DFT results

RPBE//rev-vdW-DF2 run on Al(CH3CH(CH2)CH3)3 adsorbed on Al/Sc-terminated Al3Sc(111) precovered with 10.3 Sc per nm², 2.03 nm² of surface per periodic cell (remark: the same calculation in rev-vdW-DF2 missed its lab check on clean surfaces; the surface itself rearranges) finished: adsorbate binding energy (negative = attractive) = -1.61 eV, adsorption energy relative to that on the clean surface (positive = destabilized) = -1.97 eV
r2SCAN meta-GGA run on cubic scandia (space group Ia3̄), nitrogen–nitrogen defect pair (N_O–N_O), charge +1, C2 symmetry, atom: the other of the defect's two N, with 1 N and 3 Sc as neighbours finished: Einstein frequency along the stiffest axis (all other atoms fixed) = 817 1/cm, single-atom vibrational frequency along the axis of intermediate stiffness with all other atoms frozen = 486 1/cm, lowest vibrational wavenumber from the single-atom partial Hessian (all other atoms frozen) = 292 1/cm
HSE06-D3//r2SCAN+rVV10 run on pyridine adsorbed on Si(100)-(2×1), with one Br on each dimer atom, molecular adsorbate, areal density 0.85 nm⁻² (remark: not checked against measurements) finished: electronic adsorption energy ΔE_ads, exothermic negative = -0.39 eV
PBEsol on r2SCAN+rVV10 geometries run on polar Pca2_1 Hf₀.₅Zr₀.₅O₂(001) slab between the (110) faces of two tungsten electrodes shorted together, film: ordered alloy of 8 cation planes, biaxial strain: -2%, electrodes: bcc W strained to the film, interfaces: abrupt, single domain, P reference: cubic fluorite (remark: not checked against measurements) finished: E⊥ in the film (normal to the film plane, negative if opposing P) = 2.0 MV/cm